Computed values

* V3PtS7Te [R3m]: SevenNet-0 (machine-learned potential) compression modulus 41 GPa
* Zn2Si2PSbAs2 [C2]: GGA-PBEsol compression modulus 73 GPa
* Ir2BiO6 [P-31m]: GGA-PBEsol (remark: not the ground state) compression modulus 139 GPa
* Ca2Pt2In3Sn [Cm]: PET-OMAD-S (machine-learned potential) compression modulus 73 GPa
* Mg4CoRh3Si2 [Amm2]: MACE-MPA-0 (machine-learned potential) compression modulus 107 GPa
* Rb2NaMnH6 [P-3m1]: GGA-PBEsol compression modulus 13 GPa
* In3GaTeS3 [Pm]: MACE-MPA-0+D3(BJ) (machine-learned potential) (remark: doubtful: it relaxed to a cell whose proportions differ from the given one's by over 8%) compression modulus 32 GPa
* Zn2AlGa3Se4S4 [P222]: SevenNet-l3i5 (machine-learned potential) compression modulus 46 GPa
* Cu5Al11 [P4mm]: PET-MAD-S 1.6 (machine-learned potential) compression modulus 103 GPa
* CdSbP [C2]: PET-OMAD-S (machine-learned potential) compression modulus 39 GPa
* Ru2CoAl2 [I4/mmm]: DFT-LDA compression modulus 210 GPa
* Sr2Ag6In [P-3m1]: GGA-PBEsol compression modulus 62 GPa
* Sn4Hf3ZrS12 [Pm]: PET-OMAD-S (machine-learned potential) compression modulus 32 GPa
* Zn2MnNbO6 [P1]: GGA-PBEsol compression modulus 164 GPa
* LaZnSi [F222]: MACE-MPA-0 (machine-learned potential) compression modulus 70 GPa
* Cu4ZnHgGe2Se6Te2 [Amm2]: PET-OMat-S (machine-learned potential) compression modulus 54 GPa